Calculated properties

Within EV93, Ir substituting for Co (next to 9 Co and 3 Ni) in Co3Ni2Cu2 in R3m (8.33% Ir) is found to have a density of states within about 0.4 eV of the Fermi energy of 0.981 states/eV per atom, a spin polarization ratio near the Fermi energy of -60.06 %, a total spin moment ms of the cell of 23.99 μB and a largest local spin magnetic moment μ_spin of 1.763 μB. Within DFT-r2SCAN, tetragonal MnPd2Ga in P4/mmm is found to have a density of states within about 0.4 eV of the Fermi energy of 0.416 states/eV per atom, a spin polarization ratio near the Fermi energy of -34.48 % and a largest local spin magnetic moment μ_spin of 4.079 μB. An indium-for-magnesium substitution (next to 4 Mg and 4 Zr) in cubic Mg2ZrRh in F-43m (1 out of 16) was studied in optB88-vdW, where its density of states within about 0.4 eV of the Fermi energy equals 0.791 states/eV per atom. A molybdenum-for-scandium substitution (site 1 of 3) in monoclinic Sc5HfN6 in C2/m (1 out of 15) was studied in r2SCAN+SOC, where its density of states within about 0.4 eV of the Fermi energy equals 0.153 states/eV per atom. NbV2C2 in R-3m was studied in r2SCAN+SOC, where its density of states within about 0.4 eV of the Fermi energy equals 0.513 states/eV per atom. A neutral Si-on-Ge antisite (3-fold site) in Pt3Pd3Ge2Si in P3 (27-atom cell) was studied in optB88-vdW, where its density of states within about 0.4 eV of the Fermi energy equals 0.204 states/eV per atom. A tungsten-for-molybdenum substitution in monoclinic Sn2Mo2S7Te in Cm (1 out of 6) was studied in DFT-PBEsol, where its density of states within about 0.4 eV of the Fermi energy equals 0.398 states/eV per atom. hexagonal Ba2IrO6 in P63mc was studied in SOGGA, where its density of states within about 0.4 eV of the Fermi energy equals 0.598 states/eV per atom. A neutral phosphorus vacancy (site 2 of 2) in monoclinic Ga5N2P2Sb in Cm (simulation box of 30 atoms) was studied in DFT-HSE06, where its density of states within about 0.4 eV of the Fermi energy equals 0.127 states/eV per atom. A neutral tellurium antisite on the palladium site in rhombohedral Pd2Te3 in R-3m (simulation box of 35 atoms) was studied in DFT-HSE06, where its density of states within about 0.4 eV of the Fermi energy equals 0.454 states/eV per atom. A silicon-for-arsenic substitution (site 3 of 3) in trigonal Al5BN3As3 in P3m1 (1 out of 12) was studied in DFT-HSE06, where its density of states within about 0.4 eV of the Fermi energy equals 0.079 states/eV per atom. A copper-for-platinum substitution in orthorhombic La2PtAuZn4 in Amm2 (1 out of 4) was studied in DFT-HSE06, where its density of states within about 0.4 eV of the Fermi energy equals 0.434 states/eV per atom. A neutral sulfur antisite on the palladium site in monoclinic PdAgS4 in P2/c (simulation box of 24 atoms) was studied in TASK (remark: doubtful: the cell's symmetry or starting geometry may have kept it from a lower structure), where its density of states within about 0.4 eV of the Fermi energy equals 0.462 states/eV per atom. triclinic Ba3Zn3Ga in P-1 was studied in optB88-vdW, where its density of states within about 0.4 eV of the Fermi energy equals 0.835 states/eV per atom. A tin-for-selenium substitution (site 2 of 2) in 4H(b)-tantalum(IV) selenide (1 out of 24) was studied in DFT (LDA), where its density of states within about 0.4 eV of the Fermi energy equals 0.550 states/eV per atom. Ni substituting for Co (site 3 of 3) in RuCo5Al6 in Cmmm (20% Ni) was studied in DFT-r2SCAN, where its density of states within about 0.4 eV of the Fermi energy equals 0.386 states/eV per atom. Within DFT-PBEsol, Fe substituting for Al (next to 9 Al and 3 Mo) in MoAl5 in R-3c (3.33% Fe) is found to have a density of states within about 0.4 eV of the Fermi energy of 0.273 states/eV per atom, a spin polarization ratio near the Fermi energy of -15.73 %, a total spin moment ms of the cell of 2.612 μB and a largest local spin magnetic moment μ_spin of 2.108 μB. trigonal WHfTiS6 in P312 was studied in PBEsol+SOC, where its density of states within about 0.4 eV of the Fermi energy equals 0.526 states/eV per atom, its largest local spin magnetic moment μ_spin equals 0.525 μB, its maximum on-site orbital magnetic moment (absolute value) equals 0.055 μB and its excess enthalpy over a mechanical mixture of P-31m WTi2S6 and P-31m WHf2S6 equals 1.935 meV atom⁻¹. Within DFT-r2SCAN, orthorhombic VNi2Zn in Cmmm is found to have a density of states within about 0.4 eV of the Fermi energy of 0.684 states/eV per atom, a Voigt–Reuss–Hill shear modulus of 90.47 GPa, a Young's modulus (Voigt–Reuss–Hill average) of 235.0 GPa, a Poisson's ratio (Hill) of 0.299, a polycrystalline longitudinal elastic wave velocity vl of 6.133 km/s and a polycrystalline transverse sound velocity of 3.286 km/s. Ti6Mo2Al3Co in Cmmm was studied in DFT-r2SCAN, where its density of states within about 0.4 eV of the Fermi energy equals 0.588 states/eV per atom, its spin polarization ratio near the Fermi energy equals 17.27 %, its largest local spin magnetic moment μ_spin equals 1.462 μB and its excess enthalpy over a mechanical mixture of Cmmm Ti3MoAl2 and Cmmm Ti3MoCo2 equals 7.152 meV atom⁻¹. A neutral silver antisite on the platinum site (site 4 of 4) in tetragonal Pt9AgCu2 in P4/mmm (simulation box of 48 atoms) was studied in DFT-PBEsol, where its density of states within about 0.4 eV of the Fermi energy equals 0.847 states/eV per atom. Within SCAN, PtTe in P63/mmc is found to have a density of states within about 0.4 eV of the Fermi energy of 0.532 states/eV per atom. A neutral yttrium vacancy in tetragonal YAlGe in I4/mmm (simulation box of 30 atoms) was studied in DFT-r2SCAN, where its density of states within about 0.4 eV of the Fermi energy equals 0.362 states/eV per atom. Within DFT-HSE06, a manganese-for-vanadium substitution (site 2 of 3) in orthorhombic V5Cr in Cmmm (10% Mn-doped) is found to have a density of states within about 0.4 eV of the Fermi energy of 0.720 states/eV per atom.